DFT results

[PBEsol] YRu₂Ga₂B (space group P4/mmm), Au-for-Ru substitution, 1/8 substitution: DOS near E_F (about ±0.4 eV) = 0.407 states/eV per atom
[HSE12s] Y3Au2Al3 (space group P31m): DOS near E_F (about ±0.4 eV) = 0.514 states/eV per atom